DFT-PBE gives BaSrCa2N2Cl2 [R3m] (1 + 1 superlattice) (remark: doubtful) an average bond length from Ba to its 3 closest atoms of 2.683 Å.